1. a free-standing (011) film of 8 cation layers cut from polar orthorhombic (Pca21) ZrO2, polar axis c, 1×2 cell, with 3 × (OH⁻ added on the positive face and H⁺ added on the negative face) per 76 Å² cell: r2SCAN+rVV10 (remark: not checked against measurements; includes the effect of the field from its faces' net charge; it may have no barrier to the lower form; only metastable) surface excess energy per unit area relative to the parent crystal and gaseous H2O at 0 K, averaged over both sides 1.114 J/m^2, energy above the monoclinic bulk (space group P21/c), with H2O referenced to the free molecule at 0 K 363.7 meV per cation, E − E_min (E_min: lowest energy found for this film) 4 meV per cation
2. slab model of the tetragonal HfO2 (001) surface (P42/nmc, free-standing, 6 cation layers), indexed on a 3.6 × 3.6 × 5.2 Å cell, with 1 HF taken up on each face per 25 Å² cell: PBEsol on r2SCAN+rVV10 geometries (remark: not checked against measurements; the film left that phase as it relaxed, and what it became depends on the search) surface excess energy per unit area relative to the parent crystal and gaseous HF at 0 K, averaged over both sides -0.241 J/m^2, energy above the monoclinic bulk (space group P21/c), with HF referenced to the free molecule at 0 K 71.1 meV per cation, [E(slab + n HF) − E(bare slab) − n E(HF)]/n -2.673 eV